Computed values

When Cd5Dy (Cmmm) is calculated with r2SCAN, the shear elastic modulus is 26 GPa and the Young's modulus is 67 GPa.

When SbB3O6(11-1) surface (C2) is calculated with r2SCAN, the surface energy per unit area is 0.71 J/m^2.